At the HSE level, Be₂ZnTe₃ [Imm2] shows a net magnetization of 0.00 μ_B/atom.
According to r²SCAN+rVV10, Yb₂LiCl₅ [C2/c] has a net magnetization of 0.00 μ_B/atom.
According to r²SCAN+rVV10, SnZnMgO₄ [P4₁22] has a net magnetization of 0.00 μ_B/atom.
According to r²SCAN, TaBi₈Sb₇O₃₂ [P1̄] has a net magnetization of 0.00 μ_B/atom.